First-principles data

* tetragonal K2CaZr(C2O4)4·8H2O in I-4: r2SCAN+rVV10 elastic constant (C11) 86.2 GPa, elastic constant (C12) 18.5 GPa, elastic constant (C13) 16.8 GPa, elastic constant (C33) 41.1 GPa, elastic constant (C44) 12.2 GPa, elastic constant (C66) -0.2 GPa